DFT results

When orthorhombic PbSnF$_4$ in No. 20 (+2% biaxial strain in the (010) plane) is calculated with PET-OMAD-S (machine-learned potential), the cell volume per atom is 18.2 Å^3/atom.

When cubic Pb$_2$LuNbO$_6$ in No. 225 is calculated with SCAN, the average electron effective mass is 0.29 m₀.